Computed values

PBEsol gives Ru substituting for Cu at the Σ5 (210)[001] symmetric tilt grain boundary in fcc Cu (one Ru atom per 0.14 nm² of boundary, pulled along its normal at 0 K with the lateral lattice held, 30-site bicrystal 3.6 Å across at its narrowest with boundaries 12 Å apart, strain counted from the clean bicrystal's length, tension positive) (remark: not fully relaxed) a normal stress (at 30% strain) of 16.0 GPa.